Simulation summary

1. low-density amorphous InGaZnO4 (5.53 g/cm³), H that isn't a hydroxyl's at an O vacancy holding one H (charge 0; with one electron trapped on metals): DFT (r2SCAN) (remark: not checked against measurements; a learned potential made the glass; such forms are almost never the stable ones; most sites may ionize in a larger cell; some sites aren't minima in HSE06) A_iso(¹H) (avg. of 26 sites) 68 MHz, ¹H hyperfine Fermi contact term (minimum over 26 sites) 5.0 MHz, maximum isotropic hfc constant for ¹H (26 sites) 220 MHz, standard deviation (1σ) of the ¹H isotropic hyperfine coupling constant over 26 sites 61 MHz